Simulation summary

Task: estimate the r²SCAN+rVV10 result for AlHMe2 adsorbed on bare Ir(111) (molecular adsorbate, areal density 0.98 nm⁻²) (remark: at best metastable, as a reacted form is lower in r2SCAN+rVV10).
Answer: shortest H(adsorbate)-Ir(surface) bond length 1.99 Å, largest change in C–H bond distance upon adsorption 0.038 Å and largest change in Al–C bond distance upon adsorption 0.033 Å